DFT results

dehydrated a-SiO₂ (1.4 free OH nm⁻², strained and exposed Si), reaction PH3 → PH2* + H* (with the H going to the surface's O, opening one of the surface's Si-O bonds), 1.45 nm² cell, gas at 10 Pa
functional: transition-state theory on optB88-vdW//r²SCAN+rVV10
remark: r2SCAN+rVV10 missed its lab check on sticking probabilities; one patch of a glass that a learned potential made; the product can fall back, so it assumes a further step that takes 1 s; the slab has a lower form
common logarithm of the net per-site reaction rate in s⁻¹ at 150 °C, competition from other reactions ignored: -2.7
common logarithm of the net per-site reaction rate in s⁻¹ at 250 °C, competition from other reactions ignored: -2.1
common logarithm of the net per-site reaction rate in s⁻¹ at 350 °C, competition from other reactions ignored: -2.9
common logarithm of the net per-site reaction rate in s⁻¹ at 450 °C, competition from other reactions ignored: -4.0